Calculated properties

With ωB97X-D3(BJ), we obtain for the transition state of the gas-phase ligand exchange Ru(dmpd)2 + AlCl3 → Ru(dmpd)Cl + Al(dmpd)Cl2 (singlet path, step 1 of 2; dmpd: 2,4-dimethylpentadienyl) a Al-C distance (bond that the reaction forms) of 2.02 Å and a Al-C Mayer bond order (bond that the reaction forms) of 0.79.
Calculations on the product complex of the gas-phase ligand exchange MnCp2 + AlCl3 → MnCpCl + AlCpCl2 (sextet) with ωB97X-V yield a Al-C distance (bond that the reaction forms) of 2.22 Å and a Al-C Mayer bond order (bond that the reaction forms) of 2.23.